Simulation summary

Formula	Symmetry	System	experiment	Method	Remark	Result
Fe2CrCSn	P4/mmm	-	-	rMGGAC	doubtful	density of states within about 0.2 eV of the Fermi level 0.625 states/eV per atom; spin polarisation near the Fermi level -28.83 %; largest spin moment on one atom 2.649 μB
MgCd₂Zn₃S₆	P3m1, #156	(11-20) biaxial strain, ε = -1%	-	PET-OMAD-S+D3(BJ) (machine-learned potential)	-	volume 20.7 Å³/atom
Cs₂N₃I	P4/mbm, #127	-	-	PBEsol	-	mean electron mass 0.62 m_e
Ca₂Ni₂Cu	Immm, #71	-	-	r2SCAN	-	bulk modulus 69 GPa
Sn₃Ge₃Se₅Te	P3m1, #156	-	-	r2SCAN	-	hole mass (harmonic mean over directions) 0.468 m_e
HfMnGa	I4mm	-	-	PBEsol	without LO-TO splitting	top optical phonon 240 cm-1
BiInSb2Te6	C2	Imm2 order with 67% unlike pairs	-	LDA	-	density of states within about 0.4 eV of the Fermi level 0.448 states/eV per atom
Y₂Fe₃Al	R-3m, #166	-	-	PBEsol	-	calculated band gap 0.00 eV
TaRu4Au	F-43m	on the lattice of TaFe4Au	-	PBEsol	-	Poisson's ratio (Hill average) 0.375; longitudinal speed of sound in a polycrystal 6.863 km/s; transverse speed of sound in a polycrystal 3.069 km/s; elastic Debye temperature 444.0 K
Sr₃Al₃Si₂VO₁₄	P321, #150	-	-	PBEsol	-	bulk modulus 108 GPa
C₆H₅I₂N	P2₁2₁2₁, #19	(010) biaxial strain, ε = -1%	-	HSEsol+SOC	-	calculated band gap 3.72 eV
Li₇Pt₂	P-31m, #162	-	-	PBEsol	-	density of states within about 0.2 eV of the Fermi level 0.487 states/eV per atom; shear modulus (Hill average) 7.65 GPa; Young's modulus (Hill average) 21.53 GPa; elastic constant C11 61.60 GPa; elastic constant C12 44.96 GPa; elastic constant C13 15.05 GPa
chalcopyrite copper gallium diselenide	I-42d, #122	sheared by +2.4% between the [110] and [001] axes	unstrained CuGaSe2 (chalcopyrite, I-42d): band gap = 1.67 eV (direct)	EV93	-	calculated band gap 0.58 eV
PdCo₃Au₃In₅	P3m1, #156	-	-	HSE06	-	net moment 0.46 μB/atom
Mo2Al2C	P63/mmc	-	-	BEEF-vdW	-	energy of formation -0.15 eV/atom
BaLuAgS₃	Cmcm, #63	+1% biaxial strain in (001), no Poisson relaxation	-	PBEsol	-	mean electron mass 0.64 m_e
Co₄PtNi₃	C2/m, #12	(100) biaxial strain, ε = -0.75%	-	MACE-MPA-0 (machine-learned potential)	-	energy relative to the unstrained cell 1.956 meV/atom; mean in-plane stress, positive in tension -3.638 GPa
TiTaO₄	P2₁/c, #14	-	-	MACE-MPA-0 (machine-learned potential)	-	lowest optical phonon at the zone centre (negative if imaginary) 56.84 cm⁻¹
BaTeH₆	C2, #5	-	-	AM05	-	calculated band gap 1.15 eV
D03-ordered triiron aluminide	-	(111) biaxial strain, ε = +1%	-	PBEsol	-	volume 11.5 Å³/atom
InGa₄AlAs₆	Pmm2, #25	cell parameters taken from InGa₄AlP₆	-	PBEsol	-	calculated band gap 1.04 eV
C8H20AsLiO4	C2/c	at 9 GPa	-	r2SCAN+D3(BJ)	-	longest distance from C to its first shell of neighbours 1.097 Å; change in volume -27.52 %
CoCrS2Br2	-	sheet, -2% uniaxial strain along a shortest lattice vector	-	PBEsol	-	electron affinity 5.49 eV
ScPtCuAl	F-43m, #216	-	-	PBEsol	-	density of states within about 0.2 eV of the Fermi level 0.474 states/eV per atom; mean Fermi velocity 5.563 10⁵ m/s; shear modulus (Hill average) 39.58 GPa; Young's modulus (Hill average) 108.9 GPa; elastic constant C11 177.3 GPa; elastic constant C12 130.5 GPa